Computed values

* ZrCu2Ga (#194): PET-MAD-S 1.6 (machine-learned potential) lowest optical phonon at the zone centre (negative if imaginary) 108.9 cm⁻¹
* NpFe2 (#227): DFT-PBEsol energy of formation 0.08 eV per atom
* Nb2RuTi3 (#194): PET-OMat-S (machine-learned potential) shear modulus (Hill average) 72.72 GPa, Young's modulus (Hill average) 189.3 GPa, elastic constant C11 246.1 GPa, elastic constant C12 87.31 GPa, elastic constant C13 117.6 GPa, elastic constant C33 311.5 GPa
* Pb6SnSTe6 (#160): PET-OMAD-S (machine-learned potential) (remark: without LO-TO splitting) top optical phonon 180 cm⁻¹
* HgAl8 (#139): SG4 theoretical band gap 0.00 eV
* ZrTiV3Co (#160): DFT-r2SCAN energy of formation -0.11 eV per atom
* Ag3Te6BrCl2 (#1), under an applied pressure of 1.5 GPa: HSE03 (remark: doubtful: the average over energy may be far from the value at the Fermi level itself, and can even change the other way) density of states within about 0.4 eV of the Fermi level 0.202 states/eV per atom
* Y6MoO12 (#148): r2SCAN+D3(BJ) energy of formation -3.61 eV per atom
* TaNb4N5 (#166): DFT (LDA) density of states within about 0.2 eV of the Fermi level 0.474 states/eV per atom
* GaSe2 (#1), [100] axis strained by +2.4%, remaining dimensions unchanged: DFT-r2SCAN hole mass (harmonic mean over directions) 1.551 m_e, energy relative to the unstrained cell 3.465 meV/atom, uniaxial stress, positive in tension 1.839 GPa
* Sc2O3 (#61), +1.2% biaxial strain parallel to (100): DFT-HSE06 (remark: doubtful) hole mass (harmonic mean over directions) 1.333 m_e
* Sr2SnO4 (#138), uniaxial strain ε = -1% along [001]: DFT-r2SCAN volume 14.9 Å³ per atom